Cu2MnSiS4 (space group I-42m, tetragonal), (1 0 0) surface plane, thickness t = 10.6 Å by PET-OMat-S (machine-learned potential) => surface energy γ 0.83 J m⁻²
lithium barium arsenide (Li2BaAs2) (space group I4/mmm, tetragonal), (1 0 0) surface plane, thickness t = 11.2 Å by DFT-PBEsol => surface energy γ 0.91 J m⁻²